Calculated properties

Compound & Space group & Case & Theory & Remark & Result & observed \\
\hline
monoclinic Cu$_2$Ta$_4$O$_{11}$ & C2/c & - & hybrid DFT (HSE06) & - & mean atomic volume 12.2 Å3/atom & - \\
Ga4GeC4 & P63mc & (10-10) surface & r²SCAN+rVV10 & - & semilocal ionisation potential IP = E$_{vac}$ − E$_V$ 4.28 eV; CBM depth below vacuum (semi-local functional) 3.31 eV & - \\
tetragonal Ca$_2$Pt$_7$GaP$_3$ & I-4m2 & - & DFT (r2SCAN) & - & mean atomic volume 16.8 Å3/atom & - \\
monoclinic Ag$_5$Au$_5$Zn$_2$ & C2/m & - & DFT (r2SCAN) & - & mean atomic volume 16.9 Å3/atom & - \\
rhombohedral Mn$_2$FeTaO$_6$ & R3 & - & r²SCAN+U & - & mean atomic volume 11.2 Å3/atom & - \\
B1 LaS & - & - & r²SCAN+rVV10 & - & ρ 5.63 g/cm3; cohesive energy (E$_{coh}$) 6.12 eV per atom; D(E$_F$) 0.574 per eV per atom & density = 5.61 g/cm³ (x-ray), cohesive energy = 281 kcal/mol (298 K) \\
rhombohedral Ni$_2$FeSbO$_6$ & R3 & - & DFT (r2SCAN) & - & maximum atomic magnetic moment μ$_{max}$ 3.85 μB; saturation magnetisation μ_0M_s 0.00 T; ferromagnetic stabilization energy relative to the lowest competing magnetic order -47 meV per magnetic atom & - \\
tetragonal BaLaMgRuO$_6$ & I-4 & (121) surface plane & DFT (r2SCAN) & - & E$_{surf}$ 1.31 J/m² & - \\
monoclinic Ni$_7$FeTa$_{16}$O$_{48}$ & C2/m & - & r²SCAN+U & - & shear modulus G 94 GPa; Young's modulus E 246 GPa & - \\
ullmannite-type BiIrSe & - & - & r²SCAN+rVV10 & - & heat of formation -0.33 eV per atom & - \\
orthorhombic Fe$_3$Pd$_{13}$ & Amm2 & (011) surface plane & DFT (r2SCAN) & - & E$_{surf}$ 1.72 J/m² & - \\
orthorhombic HfPtSi & Pnma & (013) surface plane & DFT-LDA & - & E$_{surf}$ 2.41 J/m² & - \\
tetragonal Cu$_{15}$AgAl$_4$ & P4/mmm & (115) surface plane & DFT (r2SCAN) & - & E$_{surf}$ 1.44 J/m² & - \\
XA-type Fe$_2$CoSi & - & (110) surface plane & DFT (PBEsol) & - & vacuum work function 4.95 eV & - \\
A15 Mo$_3$Sn & - & elements: metals & DFT (PBEsol) & - & lowest antisite pair formation energy 2.50 eV & - \\
rhombohedral ThIr$_3$ & R-3m & - & DFT (r2SCAN) & - & mean atomic volume 18.3 Å3/atom & - \\
trigonal Mg$_7$Ag$_2$ & P-3m1 & - & r²SCAN, harmonic & - & lowest optical phonon frequency ω$_{opt}$(Γ) in r2SCAN (< 0 if imaginary) 47 cm-1; r2SCAN maximum zone-center phonon frequency without the nonanalytic correction 285 cm-1; lowest phonon frequency at cell-doubling wave vectors from r2SCAN (negative values denote imaginary modes) 21 cm-1; largest imaginary phonon frequency (r2SCAN, given as negative, 0 if none) 0 cm-1; highest r2SCAN phonon frequency 303 cm-1; average phonon frequency ⟨ω⟩ calculated with r2SCAN 168 cm-1 & - \\
orthorhombic Ba$_2$Sc$_2$O$_5$ & Pbam & - & G0W0 with the Bethe-Salpeter equation (from r²SCAN) & estimated for the indirect exciton, with the direct one at 4.04 eV & calculated E$_g$^opt (G0W0+BSE) 3.91 eV & - \\
orthorhombic Cs$_2$AgNbS$_4$ & Fddd & (001) surface plane & r²SCAN+rVV10 & - & E$_{surf}$ 0.19 J/m² & - \\
tetragonal MgCo$_2$Ge$_2$ & I4/mmm & (001) surface plane, NSP calculation & DFT (r2SCAN) & - & vacuum work function 3.38 eV & - \\
triclinic Hf$_7$MoO$_{16}$ & P1 & - & r²SCAN0 & - & heat of formation -3.64 eV per atom & - \\
cubic MnCo$_7$ & Fm-3m & - & DFT (r2SCAN) & - & heat of formation 0.00 eV per atom & - \\
CdGaON & Pca21 & Cs on Cd's site & r²SCAN, against HSE06's band edges & - & donor CTL below the CB minimum 1.54 eV; acceptor ionization energy 1.30 eV; depth of the defect's deepest level from the nearer band edge 0.35 eV; defect-related photoluminescence (PL) peak energy 0.79 eV; classical barrier for nonradiative carrier capture 0.30 eV & - \\
monoclinic Sc$_3$TiO$_6$ & P2$_1$/m & - & DFT (r2SCAN) & - & net magnetic moment μ 0.00 μB/atom & - \\
Hg2Ge2AsP3 & C2 & interstitial H & the study of a defect (r²SCAN, against HSE06's band edges) & - & E$_{form}$ (mid-gap Fermi level, growth conditions favoring the defect) 0.96 eV & - \\
cubic Ru$_2$BeGe & Fm-3m & - & DFT (r2SCAN) & - & compression modulus 248 GPa & - \\
orthorhombic Mn$_4$FeGa & Cmmm & - & DFT (r2SCAN) & - & maximum atomic magnetic moment μ$_{max}$ 3.50 μB; saturation magnetisation μ_0M_s 0.00 T; abs((N_↑ − N_↓)/(N_↑ + N_↓)) at E$_F$ 0.00 %; ferromagnetic stabilization energy relative to the lowest competing magnetic order -117 meV per magnetic atom & - \\
tetragonal W$_2$CuAl$_5$ & P-4m2 & - & DFT (r2SCAN) & - & current spin polarization (I$_{maj}$ − I$_{min}$)/(I$_{maj}$ + I$_{min}$) 0.00 %; smallest principal value of the plasma frequency tensor 0.61 eV; largest principal value of the plasma frequency tensor 1.59 eV; ρ$_{0λ}$ 151.8 10⁻¹⁶ Ω m²; resistivity–mean free path product along the most favorable axis 69.3 10⁻¹⁶ Ω m²; ρ$_{0λ}$ along the worst transport axis 375.2 10⁻¹⁶ Ω m² & - \\
tetragonal Ni$_{11}$Ge$_2$Te$_4$ & P4mm & - & r²SCAN+rVV10 & - & shear modulus G 40 GPa; Young's modulus E 100 GPa & - \\
monoclinic Zr$_{15}$GaSi$_{16}$ & C2 & - & DFT (r2SCAN) & - & mean atomic volume 17.6 Å3/atom & - \\
Gd3VO6 & Cmc21 & - & r²SCAN (on a learned potential's structures, which DFT didn't relax again where its forces were small, with any size correction from that potential's own relaxations) & - & interstitial Cu migration barrier along the lowest-energy path 0.487 eV & - \\
monoclinic Co$_5$Ir$_2$ & C2/m & (31-1) surface plane & DFT (r2SCAN) & - & vacuum work function 5.16 eV & - \\